According to r2SCAN+rVV10, In5Ge (space group Cmmm, no. 65) has a heat of formation of 0.10 eV atom⁻¹.